Simulation summary

1. hexagonal La2O3 in P-3m1, Se on O's site, on the 1a site with 6 La + 6 O neighbours at a mean 2.94 Å: DD-RSH-CAM (remark: this charge state isn't settled) distance from the Se atom to its nearest neighbour, La (charge -1) 2.90 Å, displacement of the Se atom from the lattice site (charge -1) 0.00 Å, distance from the Se atom to its nearest neighbour, La (charge -2) 2.89 Å, displacement of the Se atom from the lattice site (charge -2) 0.00 Å